DFT results

r2SCAN+rVV10 gives a polar o-phase (Pca21) ZrO2 (110) film with 8 layers of metal ions and vacuum on both sides (c as the polar axis, lateral cell dimensions optimized, areas of the unrelaxed slab, no adsorbates) (remark: not checked against measurements) a spacing between cation layers 1 and 2 (counted from the surface, mean of both faces) of 1.312 Å, a spacing between cation layers 2 and 3 (counted from the surface, mean of both faces) of 2.218 Å, a spacing between cation layers 3 and 4 (counted from the surface, mean of both faces) of 1.504 Å and a spacing between cation layers 4 and 5 (counted from the surface, mean of both faces) of 2.122 Å.